{"compound": "ZnTe", "space_group": "F-43m", "system": "cleavage along the (100) plane, fracture surfaces ending in Zn and Te layers respectively, originally 1.53 Å apart", "method": "PBEsol on rescaled r²SCAN geometries", "remark": "not checked against measurements", "peak traction (in rigid separation, estimated at r2SCAN's peak opening) [GPa]": 15.7}
{"compound": "InAs", "space_group": "F-43m", "system": "cleavage on the (111) plane, cut between atomic planes 2.65 Å apart, with In outermost on one side and As on the other", "method": "r²SCAN", "remark": "not checked against measurements", "peak traction (in rigid separation) [GPa]": 13.0, "opening at the peak traction [Å]": 0.6}
{"compound": "CdSe", "space_group": "F-43m", "system": "cleavage along the (111) plane, fracture surfaces ending in Cd and Se layers respectively, originally 2.65 Å apart", "method": "r²SCAN", "remark": "not checked against measurements", "peak traction (in rigid separation) [GPa]": 10.5, "opening at the peak traction [Å]": 0.6}